Computed values

Q: What does detailed balance with unit sticking on optB88-vdW//rev-vdW-DF2 give for Al/Cu-terminated θ-CuAl2(101) with adsorbed cyclo[CH2CH2CH2CH2CH2] (remark: the same calculation in rev-vdW-DF2 missed its lab check on binding energies)?
A: The log10 k_des(200 °C) in s⁻¹ is 11.0, the log10 k_des(300 °C) in s⁻¹ is 11.7 and the log10 k_des(400 °C) in s⁻¹ is 12.2.

Task: estimate the detailed balance with unit sticking on optB88-vdW//rev-vdW-DF2 result for SiH3Br adsorbed on Mo/Si-terminated tetragonal MoSi2(110) (remark: the same calculation in rev-vdW-DF2 missed its lab check on binding energies).
Answer: log10 k_des(200 °C) in s⁻¹ -1.3, log10 k_des(300 °C) in s⁻¹ 1.8 and log10 k_des(400 °C) in s⁻¹ 3.9

Task: estimate the detailed balance with unit sticking on optB88-vdW//rev-vdW-DF2 result for CH3CHCH2 on the Al-terminated (10-11) surface of Ni2Al3 (remark: the same calculation in rev-vdW-DF2 missed its lab check on binding energies).
Answer: log10 k_des(200 °C) in s⁻¹ 0.5, log10 k_des(300 °C) in s⁻¹ 3.4 and log10 k_des(400 °C) in s⁻¹ 5.4

Q: What does detailed balance with unit sticking on r2SCAN+rVV10//rev-vdW-DF2 give for OCHCHCO adsorbed on Rh(100) (remark: the same calculation in rev-vdW-DF2 missed its lab check on binding energies)?
A: The log10 k_des(200 °C) in s⁻¹ is -17.6, the log10 k_des(300 °C) in s⁻¹ is -11.2 and the log10 k_des(400 °C) in s⁻¹ is -6.7.

Task: estimate the detailed balance with unit sticking on rev-vdW-DF2 result for Al(C2H5)2(EtCp) adsorbed on Al-terminated NiAl(100) (remark: this method missed its lab check on binding energies; an adsorbate's ring lies on the surface, and has nearly left its metal; some starts fell apart, so it may be short-lived).
Answer: log10 k_des(200 °C) in s⁻¹ -10.7, log10 k_des(300 °C) in s⁻¹ -5.2 and log10 k_des(400 °C) in s⁻¹ -1.4

Q: What does detailed balance with unit sticking on rev-vdW-DF2 give for AlCp adsorbed on Al/Ru-terminated RuAl(110) (remark: this method missed its lab check on binding energies; an adsorbate's ring lies on the surface, and has nearly left its metal)?
A: The log10 k_des(200 °C) in s⁻¹ is -13.7, the log10 k_des(300 °C) in s⁻¹ is -8.2 and the log10 k_des(400 °C) in s⁻¹ is -4.4.

Task: estimate the detailed balance with unit sticking on optB88-vdW//rev-vdW-DF2 result for CH3CH(CH3)NCHCHNC(CH2)CH3 on (010)-oriented NiSi with a mixed Ni/Si terminating layer (crystal axes chosen so that b < a < c) (remark: the same calculation in rev-vdW-DF2 missed its lab check on binding energies).
Answer: log10 k_des(200 °C) in s⁻¹ -22.2, log10 k_des(300 °C) in s⁻¹ -14.6 and log10 k_des(400 °C) in s⁻¹ -9.3

Q: What does detailed balance with unit sticking on RPBE//rev-vdW-DF2 give for adsorbed H2O on Si/Ti-terminated Ti5Si3(0001) (remark: the same calculation in rev-vdW-DF2 missed its lab check on binding energies; the program warned about an electronic state)?
A: The log10 k_des(200 °C) in s⁻¹ is 10.4, the log10 k_des(300 °C) in s⁻¹ is 11.2 and the log10 k_des(400 °C) in s⁻¹ is 11.7.

Task: estimate the detailed balance with unit sticking on r2SCAN+rVV10//rev-vdW-DF2 result for SiF3N(CH3)2 on the Si-terminated (110) surface of Mo5Si3 (remark: the same calculation in rev-vdW-DF2 missed its lab check on binding energies).
Answer: log10 k_des(200 °C) in s⁻¹ 11.6, log10 k_des(300 °C) in s⁻¹ 12.3 and log10 k_des(400 °C) in s⁻¹ 12.8

Q: What does detailed balance with unit sticking on r2SCAN+rVV10//rev-vdW-DF2 give for c-C(CCH2)CHCHCHCH on CoSi2(110) with mixed Co/Si termination (remark: the same calculation in rev-vdW-DF2 missed its lab check on binding energies)?
A: The log10 k_des(200 °C) in s⁻¹ is -15.7, the log10 k_des(300 °C) in s⁻¹ is -9.5 and the log10 k_des(400 °C) in s⁻¹ is -5.1.

Q: What does detailed balance with unit sticking on optB88-vdW//rev-vdW-DF2 give for ring adsorbate cyclo[CH(SiCl3)CHCHCHCH] on TiSi2 (C54)(131) (Si/Ti-terminated, a < b < c) (remark: the same calculation in rev-vdW-DF2 missed its lab check on binding energies; some starts fell apart, so it may be short-lived)?
A: The log10 k_des(200 °C) in s⁻¹ is -1.1, the log10 k_des(300 °C) in s⁻¹ is 2.4 and the log10 k_des(400 °C) in s⁻¹ is 4.7.

Task: estimate the detailed balance with unit sticking on rev-vdW-DF2 result for Al(CH3CH(CH2)CH3)2(CH3) adsorbed on Al-terminated D023-ZrAl3(110) (remark: this method missed its lab check on binding energies; some starts fell apart, so it may be short-lived).
Answer: log10 k_des(200 °C) in s⁻¹ 5.0, log10 k_des(300 °C) in s⁻¹ 7.5 and log10 k_des(400 °C) in s⁻¹ 9.3

Q: What does detailed balance with unit sticking on optB88-vdW//rev-vdW-DF2 give for BH2N(C(CH3)(NCH3))(CH3)(ad) on the nickel (111) crystal face (remark: the same calculation in rev-vdW-DF2 missed its lab check on binding energies; a lower, chelated state may have been missed)?
A: The log10 k_des(300 °C) in s⁻¹ is -0.4 and the log10 k_des(400 °C) in s⁻¹ is 2.5.

Task: estimate the detailed balance with unit sticking on rev-vdW-DF2 result for AlH2(acac) adsorbed on the Co(0001) surface (acac: acetylacetonate) (remark: this method missed its lab check on binding energies; some starts fell apart, so it may be short-lived).
Answer: log10 k_des(200 °C) in s⁻¹ -1.3, log10 k_des(300 °C) in s⁻¹ 2.3 and log10 k_des(400 °C) in s⁻¹ 4.8

Q: What does detailed balance with unit sticking on r2SCAN+rVV10//rev-vdW-DF2 give for Al(CH3CH(CH2)CH3)2(acac) adsorbed on Al/Cu-terminated η2-CuAl(001) (axes b < c < a) (acac: acetylacetonate) (remark: the same calculation in rev-vdW-DF2 missed its lab check on binding energies)?
A: The log10 k_des(200 °C) in s⁻¹ is -6.4, the log10 k_des(300 °C) in s⁻¹ is -1.7 and the log10 k_des(400 °C) in s⁻¹ is 1.7.

Q: What does detailed balance with unit sticking on r2SCAN+rVV10//rev-vdW-DF2 give for cyclo[CH(SiCl3)CHCHCHCH] adsorbed on Si-terminated HfSi(210) (axes b < c < a) (remark: the same calculation in rev-vdW-DF2 missed its lab check on binding energies)?
A: The log10 k_des(200 °C) in s⁻¹ is 5.3, the log10 k_des(300 °C) in s⁻¹ is 7.4 and the log10 k_des(400 °C) in s⁻¹ is 8.8.

Q: What does detailed balance with unit sticking on r2SCAN+rVV10//rev-vdW-DF2 give for CH3C(CH2)CH3 adsorbed on Hf/N-terminated HfN(100) (remark: the same calculation in rev-vdW-DF2 missed its lab check on binding energies)?
A: The log10 k_des(200 °C) in s⁻¹ is 2.3, the log10 k_des(300 °C) in s⁻¹ is 4.8 and the log10 k_des(400 °C) in s⁻¹ is 6.6.

Task: estimate the detailed balance with unit sticking on optB88-vdW//rev-vdW-DF2 result for ScCp3 adsorbed on Sc/Si-terminated ScSi(010) (axes c < a < b) (remark: the same calculation in rev-vdW-DF2 missed its lab check on binding energies; an adsorbate's ring lies on the surface, and has nearly left its metal).
Answer: log10 k_des(200 °C) in s⁻¹ -4.3, log10 k_des(300 °C) in s⁻¹ -0.4 and log10 k_des(400 °C) in s⁻¹ 2.3

Q: What does detailed balance with unit sticking on r2SCAN+rVV10//rev-vdW-DF2 give for Ru(acac)2(CO)2 adsorbed on Ru(10-11) (acac: acetylacetonate) (remark: the same calculation in rev-vdW-DF2 missed its lab check on binding energies)?
A: The log10 k_des(200 °C) in s⁻¹ is -37.8, the log10 k_des(300 °C) in s⁻¹ is -27.3 and the log10 k_des(400 °C) in s⁻¹ is -19.9.

Task: estimate the detailed balance with unit sticking on optB88-vdW//rev-vdW-DF2 result for Al(Me-amd)Cl2 on IrAl(110) terminated by both Al and Ir (Me-amd: N,N'-dimethylacetamidinate) (remark: the same calculation in rev-vdW-DF2 missed its lab check on binding energies).
Answer: log10 k_des(200 °C) in s⁻¹ -1.3 and log10 k_des(300 °C) in s⁻¹ 2.5

Task: estimate the detailed balance with unit sticking on optB88-vdW//rev-vdW-DF2 result for adsorbed SiHF3 on Pt(111) (remark: the same calculation in rev-vdW-DF2 missed its lab check on binding energies; some starts fell apart, so it may be short-lived).
Answer: log10 k_des(200 °C) in s⁻¹ 12.4, log10 k_des(300 °C) in s⁻¹ 12.7 and log10 k_des(400 °C) in s⁻¹ 13.0